formula; symmetry; case; functional; remark; result
Ta2O5; Pmm2, no. 25; -; r2SCAN meta-GGA; -; distance from Ta to its farthest first-shell neighbor 2.386 angstrom
ordered Sr0.5Ca0.5SnO3; P4/mmm, no. 123; -; DFT (PBEsol); -; "ρ_calc 5.791 g/cm3; average nearest-neighbor distance 2.188 angstrom; unit cell dimension a 5.719 angstrom; c-axis lattice parameter 4.042 angstrom; average distance from the Sn site to its 6 nearest neighbors 2.022 angstrom"
tetragonal perovskite LiLaTi2O6; -; -; r2SCAN meta-GGA; doubtful; mh* (harmonic average over directions) 1.230 m_e
hexagonal La2O2S; -; (0001) in-plane biaxial strain of +0.75%; MACE-MPA-0 (machine-learned potential); -; wavenumber of the lowest-lying optical phonon at the Brillouin zone centre (negative if imaginary) 85.18 cm^-1